First-principles data

| Compound | Symmetry | Case | Functional | Remark | Result |
|---|---|---|---|---|---|
| loss of one H atom from adsorbed SiH2I2 to the Co/Si-terminated CoSi(100) surface, leaving SiHI2* and H* | - | - | harmonic transition-state theory on rev-vdW-DF2 | this method missed its lab check on barriers; it probably has a faster way to split; an earlier saddle may be higher | lg(k_rev/s⁻¹) at 300 °C, site-normalised, unit coverages 5.5; log₁₀ of the surface reaction probability per collision from the gas phase at 300 °C 0.0 |
| SiHFCl → SiFCl + H (gas phase) | - | - | B2GP-PLYP-D3(BJ)//ωB97X-D3(BJ) | not checked against measurements | bond strength (BDE, 0 K) 1.88 eV |
| low-density amorphous InGaZnO4 (5.53 g/cm³) | - | O atom (bonded to 4 In; 2.97 Å from the defect) at an O vacancy holding two H (charge +2; as one H on metal and a hydroxyl; the missing O was bonded to 2 In and 2 Zn; nearest metals In at 1.9 Å, In at 2.1 Å, Zn at 2.4 Å, Zn at 3.1 Å and Ga at 3.6 Å) | HSE06 on r2SCAN geometries | such values missed their lab check; a learned potential made the glass | C_Q(¹⁷O) 2.17 MHz |
| diffusion of the W vacancy along the (114)[1-10] symmetric tilt grain boundary in C11b WSi2 | - | - | RPBE | not checked against measurements | E_m along [1-10] 3.14 eV; E_m along [22-1] 3.14 eV; minimum migration barrier over directions, relative to the bulk value -2.60 eV; migration barrier in the easiest direction minus the bulk's, plus the segregation energy -3.81 eV |
| BAs | F-43m | undissociated screw dislocation, Burgers vector 1/2⟨110⟩, line along ⟨110⟩, core structure: shuffle set, in the middle of a six-membered ring, dipole array with cores 17 Å apart | DFT (r2SCAN) | this method missed its lab check; the lowest core is split in two, so its energy depends on the cell | excess core energy per unit length over the most stable r2SCAN core structure 0.364 eV/Å |
| Si(111) with a full top-site Cl termination (one Cl per top Si atom) after adsorbing 5.2 Cl per nm² | - | 1.15 nm² supercell | r2SCAN+rVV10 | a rebuilt layer, which a real surface needn't reach | mean net atomic charge (Bader) of added Cl with 1 Si neighbors -0.76 e; average Cl-Si distance for added Cl with 1 bonded Si neighbors 2.079 Å |
| surface-bound CH3CH2CH on aluminum-terminated θ-CuAl2(001) | - | - | rev-vdW-DF2 | - | net Bader charge of the adsorbate -1.40 e; ΔΦ upon adsorption (1 adsorbate per 1.46 nm²) -0.09 eV; highest unscaled harmonic adsorbate frequency ω_max 2997 1/cm |
| TiN(111) with a complete O monolayer at the would-be N positions and 1/3 ML of H bound to O | - | O atom (bonded to C, and to Ti of the surface) of intact adsorbed benzaldehyde, coverage 1.08 × 10¹⁴ cm⁻² | PBEsol ΔSCF on r2SCAN+rVV10 geometries | its lab check passed, but had no case like this; an idealized termination; a bond of the surface opens | Fermi-referenced O 1s XPS binding energy calibrated to a single measured peak 531.18 eV |